DFT results

amorphous InGaZnO4, Zn atom (bonded to 4 O; 3.26 Å from the defect) at an O vacancy holding two H (charge +2; as one H on metal and a hydroxyl; the missing O was bonded to 1 In and 2 Ga; nearest metals Ga at 1.9 Å, Ga at 2.1 Å, In at 2.3 Å, Zn at 2.9 Å and Zn at 3.1 Å) by r²SCAN (remark: such values missed their lab check; a learned potential made the glass; includes a lasting rearrangement of the glass) => ⁶⁷Zn C_Q 23.3 MHz, EFG tensor asymmetry 0.67